First-principles data

| Compound | System | Functional | Remark | Energy relative to the polar orthorhombic Pca2_1 phase [meV per formula unit] |
|---|---|---|---|---|
| tetragonal Hf0.5Zr0.5O2 (P42/nmc) whose cation sites are 12.5% Y and 6.25% Ge and whose O sites are 3.12% vacant for charge compensation | fully relaxed Hf13Zr13Y4Ge2O62 supercell, one special quasi-random structure | DFT (LDA) | the same calculation in r2SCAN+rVV10 missed its lab check | -52.7 |
| gadolinium and tantalum co-doped tetragonal-phase ZrO2 (P42/nmc), at 6.25% and 6.25% of cation sites, respectively | fully relaxed Zr28Gd2Ta2O64 supercell, one special quasi-random structure | r2SCAN+rVV10 | this method missed its lab check | 14.1 |